{"compound": "HfRuP", "space_group": "P-62m", "method": "PBE", "E_form [eV atom⁻¹]": -1.06}